{"formula": "TiN", "sg": "Fm3̄m, No. 225", "case": "(375) face, bulk-terminated steps on Ti-terminated (111) terraces, second most stable edge termination in PBEsol at chemical potentials midway between the elemental limits, lowest-coordinated atom Ti (CN = 2), stoichiometric", "xc": "PBEsol", "remark": "not checked against measurements", "work function [eV]": 3.8, "experiment": "TiN (Fm-3m): work function 4.7 eV"}
{"formula": "amorphous phase of GeSe₂", "case": "one CO2 molecule, static geometry at the minimum-energy site of one simulation cell, centre 3.47 Å from the closest atom of the guest-free glass, closest contact O···Se = 3.31 Å", "xc": "r2SCAN+rVV10", "remark": "a learned potential made the glass", "7th highest harmonic normal-mode frequency of the gas species with the glass network fixed [cm-1]": 70, "8th highest harmonic normal-mode frequency of the gas species with the glass network fixed [cm-1]": 60, "9th highest harmonic normal-mode frequency of the gas species with the glass network fixed [cm-1]": 30}
{"formula": "adsorbed CH₂CCH₂ on Al-terminated NiAl(100)", "xc": "detailed balance with unit sticking on RPBE//rev-vdW-DF2", "remark": "the same calculation in rev-vdW-DF2 missed its lab check on binding energies", "log10 k_des (s⁻¹) at 200 °C": -3.4, "log10 k_des (s⁻¹) at 300 °C": 0.2, "log10 k_des (s⁻¹) at 400 °C": 2.8}
{"formula": "the gas-phase ligand exchange VOCl3 + SiH(CH3)3 → VH(O)Cl2 + SiCl(CH3)3", "xc": "ωB97X-D3(BJ)", "distance between the newly bonded V and H atoms in the first product [angstrom]": 1.59, "MBO of the newly formed V–H bond in product 1": 0.93, "Hirshfeld atomic charge of vanadium in product 1 [e]": 0.46, "Si-Cl bond length in the second product (bond formed by the reaction) [angstrom]": 2.08, "Mayer bond order (MBO) of the newly formed Si–Cl bond in the second product": 1.09, "net charge on Si in the second product from Hirshfeld population analysis [e]": 0.39}
{"formula": "Si", "case": "Fᵢ-Zn_Si pair, spin magnetic moments of 1 and 0 μB in charge states 0 and -1, respectively", "xc": "DD-r2SCAN", "remark": "such values missed their lab check", "vertical transition energy for radiative electron capture, initial charge state 0 [eV]": 0.54, "vertical photoionization energy for electron emission from charge state -1 [eV]": 0.86, "vertical emission energy for radiative capture of a hole by the defect in charge state -1 [eV]": 0.29, "vertical absorption energy for exciting a valence band electron to the defect at charge 0 [eV]": 0.61}
{"formula": "amorphous La2Si2O7", "case": "one H2 molecule", "xc": "rev-vdW-DF2 on r2SCAN+rVV10 geometries", "remark": "not checked against measurements; a learned potential made the glass; in some cells a lower path may be missing, or the barrier is only a lower bound for its path, or a structure isn't fully relaxed, or the top is approximate, as no saddle converged", "median activation energy of permeability for 5 model cells (peak of the lowest-barrier path across the glass, gas-phase reference) [eV]": 1.06, "median diffusion barrier over 5 cells (highest point on the lowest-barrier path through the glass, relative to the lowest-energy site) [eV]": 1.10}
{"formula": "zircon (ZrSiO₄)", "case": "Vac_O-La_Zr pair, charge 0, spin 1/2, about Cs symmetry, nucleus: O with 1 Si at 1.63 Å and 2 Zr at 2.13 to 2.34 Å, 3.3 Å from the atom with the most spin, mean of 2 alike", "xc": "DD-PBE0 on HSE06 geometries", "remark": "this charge is never the stable one", "Fermi contact hyperfine coupling a_iso of ¹⁷O [MHz]": -4.12, "anisotropic ¹⁷O hyperfine coupling constant b (A∥ = a + 2b) [MHz]": -1.76, "N↑ − N↓ in the atom's Voronoi cell [electrons]": 0.021}
{"formula": "amorphous oxide with a metal composition of In:Ga:Zn = 5:1:6", "case": "O atom (bonded to 1 Ga and 3 Zn; 2.01 Å from the defect) at interstitial H (charge -1; as a hydroxyl; nearest metals Zn at 2.4 Å, Zn at 2.4 Å, Zn at 2.4 Å, Ga at 2.6 Å and In at 2.7 Å)", "xc": "r2SCAN", "remark": "such values missed their lab check; a learned potential made the glass; it may ionize in a larger cell; metals trap two of the electrons, and in HSE06 such forms are almost never as stable as charge +1; includes a lasting rearrangement of the glass", "¹⁷O quadrupole coupling C_Q (eQV_zz/h) [MHz]": -2.45, "quadrupole asymmetry parameter η": 0.74}
{"formula": "(1̄11)-oriented monoclinic ZrO₂ after surface hydroxylation (4.5 × 10¹⁴ OH/cm² in bridging sites)", "case": "surface O atom (bonded to Zr, and to Zr of the adsorbate; accepting an H bond from O; 0.4 Å above the adsorbate-free surface's top heavy atom) beside the adsorbed product of the step O-Zr(NMe2)3* → O-Zr(NMe2)(NMeCH2)* + HNMe2 (earlier: Zr(NMe2)4 binds at O-H and loses NMe2 as HNMe2), adsorbed at a surface density of 0.75 × 10¹⁴ per cm²", "xc": "HSE06 ΔSCF on r2SCAN+rVV10 geometries", "remark": "its lab check passed, but had no case like this; the product may have lower forms", "O 1s binding energy (referenced to the vacuum level of the adsorbate-free surface, calibrated to one measured line) [eV]": 534.34, "O 1s core-level shift with respect to the substrate line [eV]": -0.29}
{"formula": "AlN", "case": "Zr_Al-Ga_Al pair, charge 0, spin 1/2, about Cs symmetry, nucleus: Al with 4 N at 1.87 to 1.92 Å, 3.0 Å from the atom with the most spin", "xc": "DD-PBE0 on HSE06 geometries", "²⁷Al quadrupolar coupling constant [MHz]": -2.68, "N↑ − N↓ in the atom's Voronoi cell [electrons]": 0.013}
{"formula": "β-Si3N4(0001) with 6.0 OH and 6.0 NH per nm²", "case": "surface O atom (bonded to Si, and to Zr of the adsorbate; accepting an H bond from N; level with the adsorbate-free surface's top heavy atom) beside intact adsorbed ZrCl4, coverage 0.67 per nm²", "xc": "r2SCAN+rVV10", "remark": "the surface is metastable, as it has a lower form; a bond of the surface opens", "d(O–Si) [angstrom]": 1.63, "O–Zr bond length to the adsorbate [angstrom]": 1.98, "d(H···A) of the H-bond accepted from N [angstrom]": 1.87}
{"formula": "alpha-Al2O3", "sg": "R-3c", "case": "Zn on Al's site next to Zn on Al's site, charge -1, spin 1/2, about C1 symmetry, nucleus: O with 2 Al at 1.86 to 1.96 Å and 2 Zn at 1.96 to 2.08 Å, with the most spin", "xc": "r2SCAN on HSE06 geometries", "remark": "HSE06, which gave the structure, may spread the hole too far; in a test radical the isotropic part was over 25% off the all-electron value", "Fermi contact hyperfine coupling a_iso of ¹⁷O [MHz]": -49.8, "anisotropic ¹⁷O hyperfine coupling constant b (A∥ = a + 2b) [MHz]": -59.8}
{"formula": "α-cristobalite SiO₂(101) with a surface OCH₃ density of 4.9 nm⁻²", "case": "band of the O-C stretch of CH3 bonded to O (mixed with the Si-O stretch of O bonded to C and Si; 8 modes per cell), 1.6 nm² per periodic cell", "xc": "r2SCAN+rVV10", "remark": "not checked against measurements", "absolute IR intensity A per cell (E-field perpendicular to the surface) [km/mol]": 560}
{"formula": "amorphous oxide with a metal composition of In:Ga:Zn = 3:2:1", "case": "O atom (bonded to 3 In and 1 Ga; 2.65 Å from the defect) at an O vacancy holding two H (charge +2; as one H on metal and a hydroxyl; the missing O was bonded to 3 In and 1 Ga; nearest metals In at 2.1 Å, In at 2.2 Å, Ga at 2.4 Å, In at 2.4 Å and Ga at 3.7 Å)", "xc": "r2SCAN", "remark": "not checked against measurements; a learned potential made the glass; without the cell's charged background, about 0.2 eV higher per unit of positive charge; with the core hole its sign may differ", "initial-state O 1s core-level shift (CLS) from the mean O binding energy in the defect-free film [eV]": 0.13, "initial-state ΔBE(O 1s) vs. the same atom without the defect [eV]": 0.20}
{"formula": "Ni at the coincidence interface of Mo(110) with two sheets of graphene", "case": "Mo-site substitution (most compressed site), one solute atom every 1.12 nm², 16:22 lattice match of surface cells, rotated 6.2°, graphene under -0.1% and -2.6% strain", "xc": "r2SCAN+rVV10", "remark": "not checked against measurements; an idealized interface, with no sites tried inside the graphene", "segregation energy ΔE_seg from a bulk Mo substitutional site (negative if bound) [eV]": -0.98}
{"formula": "amorphous oxide of Ga and Zn in the atomic ratio 2:1", "case": "Ga atom (bonded to 5 O at 1.87 to 2.03 Å), pristine, quenched model 7", "xc": "r2SCAN", "remark": "such values missed their lab check; a learned potential made the glass", "⁷¹Ga quadrupolar coupling constant C_Q [MHz]": 28.0, "quadrupole asymmetry parameter η": 0.73}
{"formula": "ZrHfO₄", "sg": "Pc, No. 7", "case": "Mn_Hf defect, polar orthorhombic phase, Hf and Zr in alternate (001) planes, charge -2, spin 5/2, about C1 symmetry, nucleus: O with 2 Zr at 2.11 to 2.19 Å, 1 Mn at 2.17 Å and 1 Hf at 2.18 Å, 2.17 Å from the atom with the most spin", "xc": "DD-PBE0 on HSE06 geometries", "Fermi contact hyperfine coupling a_iso of ¹⁷O [MHz]": -6.24, "anisotropic ¹⁷O hyperfine coupling constant b (A∥ = a + 2b) [MHz]": -1.00, "¹⁷O quadrupolar coupling constant C_Q [MHz]": -1.07, "N↑ − N↓ in the atom's Voronoi cell [electrons]": 0.041}
{"formula": "Si0.5Ge0.5(100)-(2×1), with one H on each dimer atom, after adsorbing 19.6 O per nm²", "case": "removal of one surface atom as GeO(g), 1.23 nm² cell", "xc": "HSE06//r2SCAN+rVV10", "remark": "not checked against measurements; a rebuilt layer, which a real surface needn't reach; an upper bound; one random arrangement of the alloy", "lowest removal energy found among the sites, with any ligands supplied by the surface [eV]": 4.61}
{"formula": "monoclinic HfO₂", "sg": "P2₁/c, No. 14", "case": "Oᵢ-Zr_Hf pair, charge +1, spin 1/2, about C1 symmetry, nucleus: O with 1 O at 1.37 Å, 1 Zr at 2.18 Å and 2 Hf at 2.58 to 2.78 Å, part of the defect and with the most spin", "xc": "r2SCAN on HSE06 geometries", "remark": "this charge is never the stable one; in a test radical the isotropic part was over 25% off the all-electron value", "Fermi contact hyperfine coupling a_iso of ¹⁷O [MHz]": -66.7, "anisotropic ¹⁷O hyperfine coupling constant b (A∥ = a + 2b) [MHz]": -93.4}
{"formula": "Ga₂O₃", "sg": "R3̄c, No. 167", "case": "cleavage along the (0001) plane, rhombohedral, corundum-structured", "xc": "r2SCAN", "remark": "this method missed its lab check; leaves out plastic flow and lattice trapping", "ideal brittle (Griffith) fracture toughness under mode I loading [MPa m^0.5]": 0.85}
{"formula": "Ta₂N", "sg": "P3̄m1, No. 164", "case": "freestanding 1.47 nm thick membrane with (0001) surface orientation, made, 9-atomic-layer slab, Ta-terminated on both sides, unrelaxed spacing of 1.26 Å to the subsurface N layer", "xc": "r2SCAN", "remark": "this method missed its lab check on elements' work functions", "workfunction ϕ [eV]": 4.87}
{"formula": "reaction of the HF₂⁻ anion with Sc(OH)₂(H₂O)–NHSc(OH)₂(H₂O) (model compound for ScN) that cleaves the Sc–N linkage in water", "case": "explicit solvation by 3 further H2O, 1 mol dm⁻³ etchant, mechanism in which the metal first coordinates the new ligand", "xc": "PBE0-D3(BJ)/SMD//B3LYP-D4", "remark": "this method missed its lab check; the metal has fewer neighbors than in many solids, so may react far more easily than its film; the metal may hold too few waters; ωB97M-V's barriers on metals are below measured ones; forms with a further bridge, which can be much lower, were left out", "log10 of the Eyring rate constant per bond (s⁻¹) at 25 °C and 1 M etchant": 5.6}
{"formula": "gaseous GaF3(SMe2)", "case": "name: (dimethyl sulfide)trifluorogallium", "xc": "binary-encounter-Bethe (BEB) theory on Hartree-Fock orbitals with an ωB97M-V threshold", "remark": "this method missed its lab check", "peak value of the total electron ionisation cross-section Q_ion [Å²]": 13.1}
{"formula": "GaN", "case": "Ptᵢ defect, charge +1, spin 1/2, about C1 symmetry, nucleus: Ga with 4 N at 1.90 to 1.95 Å, 3.63 Å from the atom with the most spin", "xc": "DD-PBE0 on HSE06 geometries", "⁶⁹Ga quadrupole coupling constant [MHz]": -8.18, "N↑ − N↓ in the atom's Voronoi cell [electrons]": 0.003}
{"formula": "SiC", "sg": "F4̄3m, No. 216", "case": "sheared along [11̄0] on (110), cell otherwise free to relax", "xc": "r2SCAN", "strain energy at 21% shear strain [meV per atom]": 189.9, "strain energy at 24.5% shear strain [meV per atom]": 255.1, "strain energy at 28% shear strain [meV per atom]": 329.1, "strain energy at 31.5% shear strain [meV per atom]": 412.1, "strain energy at 35% shear strain [meV per atom]": 504.2, "strain energy at 38.5% shear strain [meV per atom]": 603.2}
{"formula": "atomic N adlayer on Si/Ti-terminated Ti₅Si₃(0001)", "case": "slab cell with a surface area of 1.44 nm²", "xc": "r2SCAN+rVV10//rev-vdW-DF2", "remark": "not checked against measurements; the surface itself rearranges; a forced packing, past saturation; run without spin, with rev-vdW-DF2's change with spin added; the program warned about an electronic state", "E_f per adsorbate at 20.1 nm⁻² (average, referenced to N₂(g)) [eV]": -1.55}
{"formula": "clean Au(111) surface", "case": "Cl atom (bonded to 3 Au of the surface) of the adsorbed product of the step TiCl4 → TiCl3* + Cl*, adsorbed at a surface density of 0.86 × 10¹⁴ per cm²", "xc": "PBEsol ΔSCF on r2SCAN+rVV10 geometries", "remark": "its lab check passed, but had no case like this; the real surface's full reconstruction is left out; the product may have lower forms", "Cl 2p3/2 core-level binding energy (CLBE, Fermi-level reference, aligned to one measured peak) [eV]": 197.54}
{"formula": "amorphous InGaZnO₄ with 6.9 OH groups/nm²", "case": "surface Zn atom (bonded to 4 O; 2.5 Å below the adsorbate-free surface's top heavy atom) beside the adsorbed product of the step O-In(acac)2* + H2O → O-In(OH)(acac)* + Hacac (earlier: In(acac)3 binds at O-H and loses acac as Hacac), adsorbed at a surface density of 0.86 × 10¹⁴ per cm²", "xc": "PBEsol ΔSCF on r2SCAN+rVV10 geometries", "remark": "its lab check passed, but had no case like this; one small patch, and a learned potential made the glass; the surface is metastable, as it has a lower form; its calibration, in a metal, may not carry over; the product may have lower forms", "Zn 2p3/2 binding energy (referenced to the vacuum level of the adsorbate-free surface, calibrated to one measured line) [eV]": 1025.79}
{"formula": "H adsorbed on clean Co(0001), coverage 14.3 nm⁻²", "case": "reaction H(g) → H(surface), 0.63 nm² slab cell", "xc": "r2SCAN+rVV10", "remark": "this method missed its lab check", "mean differential reaction energy over the range from zero to this coverage [eV]": -2.90}
{"formula": "Al2SbAs", "sg": "P-4m2", "case": "C on Sb's site, an ordered alloy", "xc": "r2SCAN+rVV10 with HSE06 band edges + a hydrogenic model with r2SCAN's band mass", "remark": "spin-orbit coupling matters here, and is left out; this method missed its lab check", "(0/-) charge transition level above the VBM [eV]": 0.05, "(0/-) charge transition level below the CBM [eV]": 1.28}
{"formula": "H₂ adsorbed on CHC-precovered Rh(111) with 4.0 CHC per nm²", "case": "slab cell with a surface area of 1.01 nm²", "xc": "rev-vdW-DF2", "remark": "this method missed its lab check on clean surfaces; the surface itself rearranges; an adsorbed state may be short-lived", "adsorption energy, with more negative values meaning stronger binding [eV]": -0.29}
{"formula": "SnO2 (P42/mnm) with S on 1.04% of the O sites (5.7×10²⁰ cm⁻³)", "case": "periodic array of neutral dopants, at the undoped r2SCAN lattice, a competing form, site symmetry mm2", "xc": "r2SCAN", "remark": "not checked against measurements", "energy relative to the preferred form with site symmetry m [eV]": 0.05, "⟨d_NN⟩ around S [angstrom]": 2.309, "min. NN distance of S [angstrom]": 2.288, "longest S nearest-neighbor bond length [angstrom]": 2.320, "displacement Δr of S relative to the host lattice site [angstrom]": 0.08}